crystal, case, functional, remark, lower limit of log10 of the uptake-rate ratio Cu(111)/Si2N2O at 150 °C, lower limit of log10 of the uptake-rate ratio Cu(111)/Si2N2O at 250 °C, lower limit of log10 of the uptake-rate ratio Cu(111)/Si2N2O at 350 °C, upper limit of log10 of the uptake rate on Cu(111) over that on Si2N2O at 150 °C, upper limit of log10 of the uptake rate on Cu(111) over that on Si2N2O at 250 °C, upper limit of log10 of the uptake rate on Cu(111) over that on Si2N2O at 350 °C
"bare Cu(111) versus amorphous Si2N2O with 1.7 NH2, 3.4 OH and 3.4 NH per nm²", "initial uptake of HfCl4 with no inhibitor, p_precursor = 10 Pa", transition-state theory on rev-vdW-DF2//r²SCAN+rVV10 (no better than guessing on published processes), "this method missed its lab check on sticking probabilities; first steps on ideal surfaces, not a film's selectivity; one patch of a glass that a learned potential made; the limits are for a further step that takes 1 s or no time; the slab has a lower form; this approach missed its lab check on selectivity; uptake on Si2N2O may be too high", -8.8, -10.1, -10.7, 0.0, 0.1, 0.3